DFT results

## Al2Cu (I4/mcm, No. 140), interstitial-interstitial N–O complex, solutes separated by 4.93 Å in a θ-phase supercell of 96 sites, no host atom adjacent to both, 4 Al next to N and 4 Al next to O
PBEsol on rescaled r2SCAN geometries results
remark: not checked against measurements
pair binding energy (positive when binding is favorable): -0.016 eV

## reaction 2 MoOF4(g) + 3/2 SiH4(g) → Mo(s) + MoO2F2(g) + 3/2 SiF4(g) + 3 H2(g)
ωB97M-V with measured sublimation enthalpies results
remark: this method missed its lab check
reaction enthalpy at 298 K: -7.80 eV